DFT results

compound  space group  case  method  remark  γ_surf [J/m^2]  expt.
beta-FeP4  C2/c  (001) surface, 13.7 Å film  SevenNet-0 (machine-learned potential)  -  0.4  -
ordered Ga0.5Al0.5Sb  Pmc21, No. 26  (010) surface, film thickness 15.2 Å  PBE+D3(BJ)  doubtful: it includes the strain energy of another functional's geometry  0.7  -
theta-aluminium oxide  C2/m, No. 12  (100) surface, film thickness 5.8 Å  MACE-MPA-0 (machine-learned potential)  -  0.6  Al2O3 (phase not stated): mean surface energy 0.905 J/m² (face)
ordered Hg0.5Cd0.5Se0.5Te0.5  R3m, No. 160  (11-20) surface, film thickness 9.1 Å  PET-MAD-S 1.6 (machine-learned potential)  -  0.2  -
ordered AlP0.25As0.5Sb0.25  P3m1, No. 156  (11-20) surface, film thickness 10.2 Å  r²SCAN+D3(BJ)  doubtful: it includes the strain energy of another functional's geometry  0.8  -
Ba2N (dibarium nitride)  R-3m, No. 166  (11-20) surface, film thickness 7.9 Å  GGA-PBEsol  -  0.3  -
ordered Si2.5Ge1.5C  I-4m2, No. 119  (100) surface, film thickness 5.4 Å  r²SCAN  doubtful: it includes the strain energy of another functional's geometry  1.2  -
t-hafnium dioxide  -  (100) surface, film thickness 5.3 Å  GGA-PBE  doubtful: it includes the strain energy of another functional's geometry  1.8  -